elementary step CH<sub>3</sub>N* + * → CH<sub>2</sub>N* + H* on Cu(111) / harmonic transition-state theory on r²SCAN+rVV10//rev-vdW-DF2 (remark: the same calculation in rev-vdW-DF2 missed its lab check on barriers) / decadic logarithm of the forward rate coefficient in s⁻¹ at 200 °C 3.7 / decadic logarithm of the forward rate coefficient in s⁻¹ at 300 °C 5.3 / decadic logarithm of the forward rate coefficient in s⁻¹ at 400 °C 6.5 / lg(k<sub>rev</sub>/s⁻¹) at 300 °C, site-normalised, unit coverages 5.6
the reaction Al(Cp)* → Al* + (Cp)* on Al/Sc-terminated Al3Sc(111) / harmonic transition-state theory on r²SCAN+rVV10//rev-vdW-DF2 (remark: the same calculation in rev-vdW-DF2 missed its lab check on barriers) / decadic logarithm of the forward rate coefficient in s⁻¹ at 200 °C 7.2 / decadic logarithm of the forward rate coefficient in s⁻¹ at 300 °C 8.0 / decadic logarithm of the forward rate coefficient in s⁻¹ at 400 °C 8.6 / lg(k<sub>rev</sub>/s⁻¹) at 300 °C, site-normalised, unit coverages 4.4 / log10 of the fraction of gas-phase collisions with the surface that lead to reaction at 300 °C 0.0
reaction Al(C2H5)(acac)* → Al(C2H5)* + acac* on Al-terminated θ-CuAl2(001), acac: acetylacetonate / harmonic transition-state theory on optB88-vdW//rev-vdW-DF2 (remark: the same calculation in rev-vdW-DF2 missed its lab check on barriers; DFT didn't follow the whole path) / decadic logarithm of the forward rate coefficient in s⁻¹ at 200 °C 3.4 / decadic logarithm of the forward rate coefficient in s⁻¹ at 300 °C 5.0 / decadic logarithm of the forward rate coefficient in s⁻¹ at 400 °C 6.1
CNH* → NH* + C* on Ru(10-11) / harmonic transition-state theory on optB88-vdW//rev-vdW-DF2 (remark: the same calculation in rev-vdW-DF2 missed its lab check on barriers) / decadic logarithm of the forward rate coefficient in s⁻¹ at 200 °C 3.6 / decadic logarithm of the forward rate coefficient in s⁻¹ at 300 °C 5.3 / decadic logarithm of the forward rate coefficient in s⁻¹ at 400 °C 6.4 / lg(k<sub>rev</sub>/s⁻¹) at 300 °C, site-normalised, unit coverages -4.6
AlH(N(CH<sub>3</sub>)<sub>3</sub>)* → AlH* + N(CH<sub>3</sub>)<sub>3</sub>* on the W(110) surface / harmonic transition-state theory on r²SCAN+rVV10//rev-vdW-DF2 (remark: the same calculation in rev-vdW-DF2 missed its lab check on barriers) / decadic logarithm of the forward rate coefficient in s⁻¹ at 200 °C 0.1 / decadic logarithm of the forward rate coefficient in s⁻¹ at 300 °C 2.4 / decadic logarithm of the forward rate coefficient in s⁻¹ at 400 °C 4.0 / lg(k<sub>rev</sub>/s⁻¹) at 300 °C, site-normalised, unit coverages 7.1
the reaction cyclo[CCHCHCHCHCH]* → CHCHCHCHCHC* on Si-terminated C49-TiSi2(021) (axes a < c < b) / harmonic transition-state theory on RPBE//rev-vdW-DF2 / decadic logarithm of the forward rate coefficient in s⁻¹ at 200 °C -4.7 / decadic logarithm of the forward rate coefficient in s⁻¹ at 300 °C -1.8 / decadic logarithm of the forward rate coefficient in s⁻¹ at 400 °C 0.2 / log10 k<sub>b</sub>(300 °C) in s⁻¹, backward reaction 5.7
H-elimination step cyclo[CCHCH<sub>2</sub>CHCHCHCH<sub>2</sub>CH]* → cyclo[CCCH<sub>2</sub>CHCHCHCH<sub>2</sub>CH]* + H* on an Rh(111) slab / harmonic transition-state theory on optB88-vdW//rev-vdW-DF2 (remark: the same calculation in rev-vdW-DF2 missed its lab check on barriers) / decadic logarithm of the forward rate coefficient in s⁻¹ at 200 °C 8.8 / decadic logarithm of the forward rate coefficient in s⁻¹ at 300 °C 9.5 / decadic logarithm of the forward rate coefficient in s⁻¹ at 400 °C 10.1 / lg(k<sub>rev</sub>/s⁻¹) at 300 °C, site-normalised, unit coverages 8.0
SiH<sub>3</sub>Cl* decomposition to SiH<sub>2</sub>Cl* + H* over Ni/Si-terminated NiSi(111) with 2.6 atoms/nm² of predeposited silicon, cell cross-section 1.16 nm^2 / harmonic transition-state theory on optB88-vdW//rev-vdW-DF2 (remark: the same calculation in rev-vdW-DF2 missed its lab check on clean surfaces' barriers) / decadic logarithm of the forward rate coefficient in s⁻¹ at 200 °C 7.8 / decadic logarithm of the forward rate coefficient in s⁻¹ at 300 °C 8.4 / decadic logarithm of the forward rate coefficient in s⁻¹ at 400 °C 8.8 / lg(k<sub>rev</sub>/s⁻¹) at 300 °C, site-normalised, unit coverages 3.4 / log10 of the fraction of gas-phase collisions with the surface that lead to reaction at 300 °C -3.3
reaction MoO2(acac)2* → MoO2(CH3C(O)CC(CH3)O)(acac)* + H* on Mo(110), acac: acetylacetonate / harmonic transition-state theory on optB88-vdW//rev-vdW-DF2 (remark: the same calculation in rev-vdW-DF2 missed its lab check on barriers) / decadic logarithm of the forward rate coefficient in s⁻¹ at 200 °C 6.9 / decadic logarithm of the forward rate coefficient in s⁻¹ at 300 °C 7.9 / decadic logarithm of the forward rate coefficient in s⁻¹ at 400 °C 8.7 / log10 of the fraction of gas-phase collisions with the surface that lead to reaction at 300 °C 0.0
the reaction RuO(OH)* → RuO2* + H* on Al-terminated RuAl(100) / harmonic transition-state theory on rev-vdW-DF2 (remark: this method missed its lab check on barriers) / decadic logarithm of the forward rate coefficient in s⁻¹ at 200 °C 3.6 / decadic logarithm of the forward rate coefficient in s⁻¹ at 300 °C 5.2 / decadic logarithm of the forward rate coefficient in s⁻¹ at 400 °C 6.3 / lg(k<sub>rev</sub>/s⁻¹) at 300 °C, site-normalised, unit coverages 4.9
the reaction SiBr* → Br* + Si* on Si-terminated TiSi(210) (axes b < c < a) / harmonic transition-state theory on rev-vdW-DF2 (remark: this method missed its lab check on barriers) / decadic logarithm of the forward rate coefficient in s⁻¹ at 200 °C 12.0 / decadic logarithm of the forward rate coefficient in s⁻¹ at 300 °C 12.1 / decadic logarithm of the forward rate coefficient in s⁻¹ at 400 °C 12.2 / lg(k<sub>rev</sub>/s⁻¹) at 300 °C, site-normalised, unit coverages 9.7
elementary step SiCl<sub>2</sub>* → SiCl* + Cl* on the Si-terminated (011) surface of MnP-type RhSi (axes b < a < c) / harmonic transition-state theory on r²SCAN+rVV10//rev-vdW-DF2 (remark: the same calculation in rev-vdW-DF2 missed its lab check on barriers) / decadic logarithm of the forward rate coefficient in s⁻¹ at 200 °C 9.5 / decadic logarithm of the forward rate coefficient in s⁻¹ at 300 °C 10.1 / decadic logarithm of the forward rate coefficient in s⁻¹ at 400 °C 10.5 / lg(k<sub>rev</sub>/s⁻¹) at 300 °C, site-normalised, unit coverages 9.6 / log10 of the fraction of gas-phase collisions with the surface that lead to reaction at 300 °C 0.0
SiH<sub>3</sub>SiHSiH<sub>3</sub>(ads) → SiH<sub>3</sub>SiH(ads) + SiH<sub>3</sub>(ads) on mixed-terminated (Co/Si) CoSi(100) / harmonic transition-state theory on RPBE//rev-vdW-DF2 / decadic logarithm of the forward rate coefficient in s⁻¹ at 200 °C 2.5 / decadic logarithm of the forward rate coefficient in s⁻¹ at 300 °C 4.3 / decadic logarithm of the forward rate coefficient in s⁻¹ at 400 °C 5.6 / lg(k<sub>rev</sub>/s⁻¹) at 300 °C, site-normalised, unit coverages 8.2
scission of SiH<sub>3</sub>CH<sub>3</sub>* into SiH<sub>2</sub>CH<sub>3</sub>* and H* on the (011) face of IrSi terminated by Si (axes b < a < c) / harmonic transition-state theory on r²SCAN+rVV10//rev-vdW-DF2 (remark: the same calculation in rev-vdW-DF2 missed its lab check on barriers; the saddle has no imaginary mode on a rigid slab; it probably has a faster way to split; the saddle is mainly another motion than the bond's breaking) / decadic logarithm of the forward rate coefficient in s⁻¹ at 200 °C 11.7 / decadic logarithm of the forward rate coefficient in s⁻¹ at 300 °C 11.8 / decadic logarithm of the forward rate coefficient in s⁻¹ at 400 °C 11.9 / lg(k<sub>rev</sub>/s⁻¹) at 300 °C, site-normalised, unit coverages -3.4 / log10 of the fraction of gas-phase collisions with the surface that lead to reaction at 300 °C -0.1
the reaction N(CH3)2* → CH3NCH2* + H* on Ru/Si-terminated CsCl-type RuSi(110) / harmonic transition-state theory on rev-vdW-DF2 (remark: this method missed its lab check on barriers) / decadic logarithm of the forward rate coefficient in s⁻¹ at 200 °C 6.3 / decadic logarithm of the forward rate coefficient in s⁻¹ at 300 °C 7.4 / decadic logarithm of the forward rate coefficient in s⁻¹ at 400 °C 8.2 / lg(k<sub>rev</sub>/s⁻¹) at 300 °C, site-normalised, unit coverages 7.6
reaction HI* → H* + I* on Mo/N-terminated β-Mo2N(001) / harmonic transition-state theory on optB88-vdW//rev-vdW-DF2 (remark: the same calculation in rev-vdW-DF2 missed its lab check on barriers) / decadic logarithm of the forward rate coefficient in s⁻¹ at 200 °C 11.7 / decadic logarithm of the forward rate coefficient in s⁻¹ at 300 °C 11.9 / decadic logarithm of the forward rate coefficient in s⁻¹ at 400 °C 12.1 / lg(k<sub>rev</sub>/s⁻¹) at 300 °C, site-normalised, unit coverages -7.9 / log10 of the fraction of gas-phase collisions with the surface that lead to reaction at 300 °C 0.0